According to LAK on r2SCAN geometries, a Ga atom (bonded to 4 O; 3.73 Å from the defect) at an O vacancy holding one H (charge -1; as H on metal; the missing O was bonded to 2 In and 1 Ga; nearest metals In at 1.9 Å, In at 2.5 Å, Ga at 3.1 Å, Ga at 3.7 Å and Ga at 3.8 Å) in amorphous form of InGaZnO₄ (remark: such values missed their lab check; a learned potential made the glass; it may ionize in a larger cell; metals trap two of the electrons, and in HSE06 such forms are almost never as stable as charge +1) has a ⁷¹Ga QCC (C_Q) of -13.2 MHz.